Simulation summary

compound & case & functional & remark & result \\
\hline
the gas-phase dissociation n-C3F7I⁺ → CF3CFCF2I⁺ (rearranged) + F & parent molecule: heptafluoro-1-iodopropane & ωB97M-V//ωB97X-D3(BJ) & not checked against measurements & D(0 K) 3.20 eV \\
clean Cu(111) surface & reaction [C2F3O2]* + Ru(tmm)(CO)3 → [C2F3O2]Ru(tmm)(CO)2* + CO (Ru(tmm)(CO)3 = tricarbonyl(trimethylenemethane)ruthenium) at a full inhibitor layer of CF3COOH (bound by CF3COOH → C2O2F3* + ½ H2; 6.1 per nm²), less one molecule per cell,, supercell area 1.48 nm², p_gas = 10 Pa & transition-state theory on r2SCAN+rVV10 & not checked against measurements; no saddle was found; the products lie above the transition state; with estimated vibrations & log₁₀ of the net reaction rate per surface site (s⁻¹) at 150 °C, side reactions ignored -18.5; log₁₀ of the net reaction rate per surface site (s⁻¹) at 250 °C, side reactions ignored -15.0; log₁₀ of the net reaction rate per surface site (s⁻¹) at 350 °C, side reactions ignored -12.7 \\